formula & space group & case & functional & remark & result \\
\hline
BiCLa$_2$Mg & P4/mmm & neutral C$_\text{Bi}$, 40 atoms per supercell & DFT (PBEsol) & doubtful & DOS near E$_F$ (about ±0.4 eV) 0.440 states/eV per atom \\
Nb$_2$PtS$_8$Ti & P3m1 & - & HISS & - & DOS near E$_F$ (about ±0.4 eV) 0.265 states/eV per atom \\
GaNiPt$_2$ & P4/mmm & Cu$_\text{Pt}$, on 1 of 16 sublattice sites & DFT (PBEsol) & - & DOS near E$_F$ (about ±0.4 eV) 0.815 states/eV per atom \\
Mo$_2$P$_3$ & P-6m2 & neutral v$_\text{P}$ (4-fold site), 35 atoms per supercell & HSE06 hybrid DFT & - & DOS near E$_F$ (about ±0.4 eV) 0.229 states/eV per atom \\
Al$_4$Pt$_2$TaTi & Pmm2 & - & r2SCAN meta-GGA & - & DOS near E$_F$ (about ±0.4 eV) 0.592 states/eV per atom \\
Mo$_2$Si & I4/mcm & - & HISS & - & DOS near E$_F$ (about ±0.4 eV) 0.535 states/eV per atom \\
Ge$_2$Nb$_5$Sn & Fmmm & vanadium-on-Nb substitution (site 2 of 3), on 1 of 20 sublattice sites & HSE06 hybrid DFT & - & DOS near E$_F$ (about ±0.4 eV) 0.352 states/eV per atom \\
filled skutterudite CaFe$_4$Sb$_{12}$ & - & neutral v$_\text{Sb}$, 34 atoms per supercell & DFT (PBEsol) & - & DOS near E$_F$ (about ±0.4 eV) 0.781 states/eV per atom; electron spin polarization in an energy window around E$_F$ -9.13 %; total spin moment per cell 0.836 μB; maximum local spin moment 0.336 μB \\
CLa$_3$Pb & Pm-3m & - & HSE03 & - & DOS near E$_F$ (about ±0.4 eV) 0.456 states/eV per atom \\
ScZn$_8$Zr$_3$ & P3m1 & Ta$_\text{Zr}$ (next to 12 Zn and 4 Zr), on 1 of 9 sublattice sites & HSE06 hybrid DFT & - & DOS near E$_F$ (about ±0.4 eV) 0.673 states/eV per atom \\
Al$_7$La$_6$ & R-3m & - & HSE06 hybrid DFT & - & DOS near E$_F$ (about ±0.4 eV) 0.541 states/eV per atom \\
B$_4$CaV & P6/mmm & Ti$_\text{V}$, on 1 of 4 sublattice sites & TPSS & - & DOS near E$_F$ (about ±0.4 eV) 0.327 states/eV per atom \\
Ni$_4$PdTi & F-43m & In$_\text{Pd}$, on 1 of 4 sublattice sites & DFT (PBEsol) & - & DOS near E$_F$ (about ±0.4 eV) 0.934 states/eV per atom \\
Hf$_2$Pd$_9$Zr & P4/mmm & neutral H$_\text{i}$, 24 atoms per supercell & r2SCAN meta-GGA & doubtful: the average over energy may be far from the value at the Fermi level itself, and can even change the other way & DOS near E$_F$ (about ±0.4 eV) 0.278 states/eV per atom \\
BaMgZn2 & R-3m & Ag substituting for Mg, 12.5% Ag & HSE06 hybrid DFT & - & DOS near E$_F$ (about ±0.4 eV) 0.586 states/eV per atom \\
Ag$_2$Pd$_9$Pt & P4/mmm & Zn$_\text{Ag}$, on 1 of 4 sublattice sites & DFT (PBEsol) & - & DOS near E$_F$ (about ±0.4 eV) 1.277 states/eV per atom \\